formula & space group & case & method & remark & low-field ordinary Hall constant at 295 K, averaged over field directions (positive if hole-like) [×10⁻¹⁰ m³/C] \\
\hline
Ni$_{5}$Ge$_{3}$ & C2/c & r2SCAN structure, axes c < b < a & HSE06 + Boltzmann transport with a constant mean free path & the same calculation in r2SCAN missed its lab check & 1.14 \\